{"formula": "low-density a-InGaZnO4 model with ρ = 5.24 g·cm⁻³", "case": "O atom (bonded to 1 In, 1 Ga and 1 Zn; 3.07 Å from the defect) at an O vacancy holding one H (charge -1; as H on metal; the missing O was bonded to 2 In and 2 Zn; nearest metals In at 1.5 Å, In at 2.1 Å, Zn at 2.5 Å, Zn at 2.6 Å and Ga at 3.9 Å)", "xc": "r2SCAN", "remark": "such values missed their lab check; a learned potential made the glass; metals trap two of the electrons, and in HSE06 such forms are almost never as stable as charge +1", "¹⁷O NMR quadrupolar coupling parameter C_Q [MHz]": 5.29, "η (EFG)": 0.46}